First-principles data

r2SCAN+rVV10 gives the point defect Al_Co in CsCl-type CoSi (1-in-16 replacement) a density of states within about 0.4 eV of the Fermi level of 0.530 states/eV per atom, a spin polarisation near the Fermi level of -55.37 %, a net spin moment of the cell of 10.94 μB and a largest spin moment on one atom of 0.967 μB. DFT (r2SCAN) predicts that the point defect Cr_Mn in Na2MnTeO6 (space group R3, No. 146) (1-in-4 replacement) (remark: doubtful: the run may have ended in a false, metastable or unconverged electronic or spin state) has a substitution energy of 0.1 eV. HISS gives the (110) surface of Hf3GaN (space group Cmcm) (9.5 Å film) a work function of 3.5 eV. DFT-LDA gives Mn3Cr2Fe3Co3Si5 (space group R3m, No. 160) (remark: doubtful) a density of states within about 0.4 eV of the Fermi level of 0.764 states/eV per atom, a spin polarisation near the Fermi level of 50.93 % and a largest spin moment on one atom of 2.265 μB. r2SCAN+D3(BJ)-ATM gives the point defect Sb_Se in TeOSe (space group P21/m, No. 11) (1-in-8 replacement) a substitution energy of 1.3 eV. rVV10 gives HfPtS3Se (space group Pm) a volume of 22 Å³ per atom. hybrid DFT (HSE06) predicts that the point defect La_Sr in Sr2TiAlO6 (space group Fm-3m, No. 225) (1-in-8 replacement) has a substitution energy of -4.5 eV. hybrid DFT (HSE06) gives a (10-10) film of Zr2NiZn3 (about 9 Å thick (on the ordered crystal's own axes)) a density of states within about 0.2 eV of the Fermi level of 0.484 states/eV per atom, a spin polarisation near the Fermi level of -0.42 % and a largest spin moment on one atom of 0.805 μB. evGW0@r2SCAN gives a neutral Cl-on-Li antisite in LiCl2 (space group P-1) (24-atom cell) a calculated widest gap near the Fermi level of 4.925 eV and a calculated gap between filled and empty levels of 4.925 eV. DFT (r2SCAN) predicts that the point defect v_Nb^0 (site 1 of 2) in Nb3MoN4 (space group P-6m2, No. 187) (32-atom supercell) has a density of states within about 0.4 eV of the Fermi level of 0.413 states/eV per atom. DFT (r2SCAN) gives a slab model of the (10-10) surface of Ca3PtAl3Sn2 (film thickness ~12 Å, plane indexed on the ordered lattice, Mg replacing the outermost Ca atoms) a density of states within about 0.2 eV of the Fermi level of 0.351 states/eV per atom. optB86b-vdW predicts that the point defect Ta_Nb in Sr3Nb2O7 (space group I4/mmm, No. 139) (1-in-4 replacement) (remark: doubtful: it includes the strain energy of another functional's geometry) has a substitution energy of -0.7 eV.